[DFT (r2SCAN)] Mo2C (dimolybdenum carbide) (Pbcn), C-site Be: Bader charge on Be = 0.95 e, atomic magnetic moment of beryllium = 0 μ_B, relaxation volume = 3.7 Å³, closest Be-Mo contact = 2.18 Å
[DFT (r2SCAN)] extra Be atom in fluorosilicate glass (SiOF) with 7% F, defect charge +1, energetically preferred site of each cell, arithmetic mean over cells (remark: the glass is a bond-switching model): Bader charge on the Be atom = 1.77 e, total spin moment M_tot = 1 μ_B